| crystal | space group | case | theory | remark | result |
|---|---|---|---|---|---|
| BaRu₂O₆ | P-31m, trigonal | on the lattice of CaRu2O6 | PBEsol+DMFT | - | largest long-lived d-shell local moment in the paramagnetic state 0.461 Bohr magnetons; highest instantaneous on-site magnetic moment of the d electrons 1.728 Bohr magnetons; m*/m_band 1.454 |
| PbAl2ZrO6 | P-3m1 | - | MACE-MPA-0 (machine-learned potential) | - | bulk modulus 135 GPa |
| MgCdSnS3 | P3m1 | - | r2SCAN | without LO-TO splitting | maximum zone-center phonon frequency (no LO-TO splitting) 297 cm^-1 |
| BaTiRhP₂ | F222, orthorhombic | - | r2SCAN-L | - | average DOS within approximately ±0.4 eV of the Fermi level 0.463 states/eV per atom |
| CdHg₃S₂Te₂ | R3m, rhombohedral | - | vdW-DF2 | without LO-TO splitting | maximum zone-center phonon frequency (no LO-TO splitting) 221 cm^-1 |
| CsRbH2Br4 | I422 | - | r2SCAN | - | volume 33.1 Å³ per atom |
| RbPbSbCl6 | P312 | - | PET-OMat-S (machine-learned potential) | - | formation energy -1.42 eV atom⁻¹ |
| RuSbS | P21/c | - | PBEsol | - | calculated band gap 0.92 eV |
| AlPOSe₃ | P1, triclinic | - | PBEsol | - | average ε∞ 5.636; long-wavelength refractive index n∞ averaged over polarisation directions 2.374 |
| AlPd₂Cu | Fm-3m, cubic | - | MACE-MPA-0 (machine-learned potential) | - | volume 14.0 Å³ per atom |
| Ti₃Ir₂NiZnAl₂ | Amm2, orthorhombic | - | PBEsol | without LO-TO splitting | maximum zone-center phonon frequency (no LO-TO splitting) 358 cm^-1 |
| TiVGe | P4/nmm | - | SevenNet-0 (machine-learned potential) | - | volume 15.2 Å³ per atom |